Simulation summary

BaSr (#194) | r²SCAN | near-Fermi-level density of states (DOS, window half-width ≈ 0.2 eV): 1.319 states/eV per atom | unscreened plasma energy averaged over polarisation directions: 1.877 eV | intraband plasma frequency ωp (E ∥ ab): 1.870 eV | c-axis unscreened plasma energy: 1.891 eV | ⟨ρλ⟩ (orientational average): 43.43 10⁻¹⁶ Ω m² | basal-plane ρλ: 44.80 10⁻¹⁶ Ω m²
NbRuNiCu (#47) | TM | near-Fermi-level density of states (DOS, window half-width ≈ 0.2 eV): 0.312 states/eV per atom | average band velocity magnitude at EF: 3.466 10⁵ m/s